Relaxed structures from a DFT study of one Pt atom on free-standing monolayer 1H-MoS2 with two S vacancies, one in each face and as close as they can be, at 2% biaxial tension

They can include metastable forms and reference structures, such as a clean host or a free molecule. Learned potentials proposed many of the starting structures, and made any amorphous part.

A slab (Mo27PtS52), relaxed in r2SCAN+rVV10:
80
Lattice="14.5613 8.407 0 -14.5613 8.407 0 0 0 17" pbc="T T F"
S -1.562 2.711 6.79
S 1.599 2.712 6.79
S -4.827 2.786 6.776
S -9.721 5.611 6.788
S -6.461 5.596 6.775
S -3.209 5.575 6.775
S 0.019 5.556 6.788
S 3.247 5.575 6.775
S 6.498 5.596 6.775
S -11.394 8.402 6.79
S -8.09 8.398 6.775
S -4.835 8.395 6.773
S -1.598 8.387 6.775
S 1.635 8.387 6.774
S 4.873 8.395 6.773
S 8.128 8.398 6.775
S 11.432 8.402 6.79
S -9.696 11.193 6.776
S -6.447 11.203 6.775
S -3.205 11.213 6.775
S 0.019 11.206 6.776
S 3.243 11.213 6.775
S 6.484 11.203 6.775
S -4.803 14.018 6.788
S -1.55 14.072 6.79
S 1.587 14.072 6.79
Mo -1.546 0.892 8.349
Mo -6.454 3.725 8.309
Mo -3.208 3.704 8.315
Mo 0.019 3.676 8.333
Mo 3.246 3.705 8.314
Mo -8.083 6.533 8.312
Mo -4.833 6.522 8.308
Mo -1.598 6.513 8.312
Mo 1.635 6.513 8.312
Mo 4.871 6.522 8.307
Mo 8.121 6.533 8.312
Mo -11.349 6.552 8.333
Mo -12.978 9.299 8.348
Mo -9.71 9.332 8.315
Mo -6.458 9.33 8.307
Mo -3.214 9.334 8.307
Mo 0.019 9.328 8.309
Mo 3.251 9.334 8.307
Mo 6.496 9.33 8.308
Mo 9.748 9.332 8.315
Mo -8.07 12.132 8.309
Mo -4.824 12.14 8.312
Mo -1.586 12.149 8.314
Mo 1.623 12.149 8.315
Mo 4.861 12.14 8.312
Mo -3.175 14.958 8.333
Mo 0.019 14.995 8.348
S -4.835 2.791 9.846
S -6.457 5.596 9.844
S -3.216 5.58 9.846
S 3.253 5.58 9.845
S 6.495 5.596 9.844
S -8.083 8.401 9.845
S -4.835 8.395 9.84
S -1.6 8.39 9.844
S 1.637 8.39 9.843
S 4.872 8.395 9.84
S 8.12 8.401 9.846
S -9.689 11.198 9.845
S -6.448 11.2 9.844
S -3.207 11.205 9.845
S 0.019 11.198 9.845
S 3.244 11.205 9.845
S 6.486 11.2 9.844
S -1.59 2.731 9.867
S 1.628 2.731 9.867
S -9.705 5.602 9.85
S 0.019 5.574 9.85
S -11.363 8.417 9.867
S 11.4 8.417 9.867
S -4.819 14.009 9.85
S -1.552 14.037 9.867
S 1.59 14.037 9.867
Pt -14.542 8.395 10.227
